When a neutral Te monovacancy in chalcopyrite lithium indium telluride (cell size N<sub>atoms</sub> = 32) is calculated with DFT-PBE, the average outward relaxation of the first-neighbor shell around the defect is 0.026 Å and the maximum host-atom displacement is 0.755 Å. We ran DFT-PBEsol on a neutral Ba vacancy in Ba2ZrHfO6 [P4/mmm] (30-atom cell, from the pure elements) and found that its formation enthalpy is 8.8 eV. We ran DFT-PBEsol on Nb<sub>2</sub>SC MAX phase (11-20) (4.9 Å thick layer) and found that its specific surface energy is 2.1 J/m^2. We ran rev-vdW-DF2 on an isolated sheet of ordered W<sub>0.5</sub>Mo<sub>0.5</sub>TeSe and found that its EA is 3.8 eV. We ran DFT-PBEsol on triclinic cobalt nickel cadmium antimonide (CoNiCd<sub>2</sub>Sb<sub>8</sub>) [P-1] (remark: doubtful: it includes the strain energy of another functional's geometry) and found that its ΔE<sub>mix</sub> vs. P21/c NiCdSb<sub>4</sub> and P21/c CoCdSb<sub>4</sub> is 0.117 meV/atom. When Si substituting for N in ZnN4H8Br2 [C2/m] (1 in 8) is calculated with DFT-PBEsol, the theoretical maximum gap around the Fermi energy is 2.265 eV and the theoretical energy gap between occupied and unoccupied states is 0.321 eV. When GeCSi10 [Cm] is calculated with DFT-PBE, the volume per atom is 19 A^3/atom. We ran DFT-HSE06 on an isolated sheet of tetragonal lead tin oxide (PbSnO<sub>2</sub>) [P4mm] (1 monolayer) and found that its theoretical band-gap energy is 3.3 eV.